Computed values

When monoclinic (P21/c) Hf0.5Zr0.5O2 with Sc on 12.5% of the cation sites and W on 6.25% of the cation sites (stress-free, one quasi-random Hf13Zr13Sc4W2O64 cell) is calculated with r2SCAN+rVV10, the mean Born effective charge of Sc is 4.00 e, the mean Born effective charge of Hf is 5.25 e, the mean Born effective charge of Zr is 5.27 e, the mean Born effective charge of W is 6.69 e and the mean Born effective charge of O is -2.59 e. When t-Hf₀.₂₅Zr₀.₇₅O₂:Sc (P42/nmc) with 12.5% Sc on the cation sublattice and 3.12% charge-compensating V_O on the O sublattice (stress-free, one quasi-random Zr21Hf7Sc4O62 cell) is calculated with r2SCAN+rVV10, the mean Born effective charge of Sc is 3.95 e, the mean Born effective charge of Zr is 5.40 e, the mean Born effective charge of Hf is 5.28 e and the mean Born effective charge of O is -2.68 e.